Relaxed structures from a DFT study of the reaction CH3* → CH2* + H* on Ni-terminated δ-Ni2Si(100) (axes b < a < c) precovered with 7.6 CH3 per nm²

They can include metastable forms and reference structures, such as a clean host or a free molecule. Learned potentials proposed many of the starting structures, and made any amorphous part.

A slab (C8H24Ni48Si24), relaxed in rev-vdW-DF2 with the first 32 atoms held:
104
Lattice="10.2355 0 0 -0.551 10.2207 0 0 0 22.5" pbc="T T F"
Ni 0.311 1.679 6
Ni 7.85 4.234 6
Ni 5.154 6.789 6
Ni 2.457 9.344 6
Ni 4.737 0.949 6.646
Ni 2.041 3.504 6.646
Ni 9.58 6.059 6.646
Ni 6.883 8.614 6.646
Si 9.008 0.055 6.872
Si 6.311 2.61 6.872
Si 3.615 5.165 6.872
Si 0.918 7.72 6.872
Si 2.542 1.332 7.232
Si -0.155 3.887 7.232
Si 7.384 6.443 7.232
Si 4.687 8.998 7.232
Ni 8.507 2.226 7.459
Ni 5.81 4.782 7.459
Ni 3.114 7.337 7.459
Ni 0.417 9.892 7.459
Ni 6.777 0.401 8.104
Ni 4.081 2.956 8.104
Ni 1.384 5.511 8.104
Ni 8.923 8.067 8.104
Ni 0.762 2.154 8.508
Ni 8.3 4.709 8.508
Ni 5.604 7.264 8.508
Ni 2.907 9.819 8.508
Ni 9.268 0.329 9.154
Ni 6.571 2.884 9.154
Ni 3.874 5.439 9.154
Ni 1.178 7.994 9.154
Si 2.293 3.763 9.326
Si 9.824 6.334 9.304
Si 4.98 1.204 9.353
Si 7.128 8.883 9.35
Si 8.76 2.487 9.77
Si 6.049 5.036 9.762
Si 3.356 7.585 9.788
Si 0.647 10.13 9.793
Ni 0.091 4.154 9.926
Ni 7.622 6.707 9.946
Ni 2.768 1.582 9.959
Ni 4.915 9.24 9.994
Ni 7.2 0.825 10.502
Ni 4.505 3.399 10.543
Ni 1.8 5.96 10.55
Ni 9.319 8.532 10.582
Ni 0.4 1.72 11.033
Ni 7.869 4.313 11.03
Ni 5.224 6.796 11.035
Ni 2.543 9.428 10.973
Ni 9.521 6.085 11.523
Ni 4.693 0.99 11.617
Ni 2.027 3.516 11.572
Ni 6.84 8.612 11.602
Si 6.299 2.601 11.958
Si 3.559 5.169 12.012
Si 8.949 0.011 12.146
Si 0.831 7.628 12.085
Ni 8.527 2.228 12.156
Si -0.163 3.915 12.244
Ni 3.075 7.356 12.223
Ni 0.426 9.829 12.229
Ni 5.752 4.746 12.343
Si 7.338 6.454 12.344
Si 2.568 1.384 12.376
Si 4.699 9.071 12.406
Ni 6.767 0.513 12.896
Ni 3.984 3.121 13.049
Ni 1.332 5.552 12.97
Ni 8.906 8.188 13.072
C 1.967 0.537 14.017
C 4.084 8.218 14.05
H 0.895 9.767 14.038
H 3.272 7.438 14.089
C 7.946 6.424 14.202
C 5.851 4.073 14.251
H 8.207 5.366 14.346
H 6.929 3.907 14.376
H 2.911 0.337 14.544
H 8.883 6.946 14.513
H 4.973 7.735 14.482
H 1.348 1.233 14.595
H 5.387 3.157 14.657
H 3.731 9.022 14.71
H 9.509 0.106 14.763
C 6.448 0.597 14.817
H 1.939 3.242 14.751
C 3.033 3.23 14.771
C 8.909 9.231 14.78
H 5.505 4.921 14.859
C 1.149 6.017 14.863
H 7.153 6.731 14.898
H 5.42 0.913 15.05
H 0.93 7.077 15.055
H 7.16 1.329 15.229
H 3.398 4.162 15.221
H 7.962 8.931 15.249
H 0.363 5.396 15.317
H 2.119 5.77 15.322
H 6.081 9.829 15.26
H 3.391 2.37 15.36
H 9.757 8.842 15.368
